DFT results

Compound	Space group	System	expt.	Functional	Remark	Result
V3Al	Pm-3n	Ge substituting for Al, 25% Ge	-	BLYP	-	near-Fermi-level density of states (DOS, window half-width ≈ 0.4 eV) 1.452 states/eV per atom; spin polarization near the Fermi level -5.42 %; total magnetization of the cell 3.484 μB; largest local magnetic moment (spin contribution) 0.234 μB
Y3PdAl5	P-62m	-	-	DFT-r2SCAN	-	mean atomic volume 20.6 Å3/atom
YPt2Cu2 (100)	I4/mmm	t_film = 7.5 Å	-	vdW-DF-C09	doubtful: it includes the strain energy of another functional's geometry	surface energy σ 1.94 J m⁻²
Y6CoSn2	P31m	neutral Y-on-Sn antisite, 27-atom cell	-	DFT-r2SCAN	-	near-Fermi-level density of states (DOS, window half-width ≈ 0.4 eV) 1.017 states/eV per atom
In4P2AsSb	P3m1	(11-20) surface, 6.4 Å film	-	HISS	-	calculated Eg^dir 1.648 eV
LaPtAs (110)	I4_1md	t_film = 8.9 Å	-	WC	-	conduction band minimum below the vacuum level 3.46 eV
CsMg3CdAs3	Pmm2	neutral Mg-on-Cd antisite (Mg_Cd), 32-atom host supercell	-	DFT-HSE06	-	calculated largest eigenvalue gap in the neighborhood of the Fermi level 1.720 eV; calculated energy gap between occupied and unoccupied states 1.720 eV
HgZnSeTe (11-20)	P3m1	t_film = 6.4 Å	-	DFT-r2SCAN	-	conduction band minimum below the vacuum level 3.96 eV
hcp Au	P6_3/mmc	-	-	PBEsol+D3(BJ)	-	near-Fermi-level density of states (DOS, window half-width ≈ 0.2 eV) 0.309 states/eV per atom; average vF 12.24 10⁵ m/s
TaB2	I41/amd	(100) surface, 9.5 Å film	TaB2 (P6/mmm): work function = 4.09 eV (298 K)	rVV10	-	electron work function 5.20 eV
SnGeTe2S2	C2	-	-	DFT (LDA)	doubtful: the gap is so narrow that the bands may be inverted	hole effective mass mh* harmonically averaged over directions 0.659 m₀
Pd3NiGa4	R3	-	-	mBEEF	-	near-Fermi-level density of states (DOS, window half-width ≈ 0.4 eV) 0.308 states/eV per atom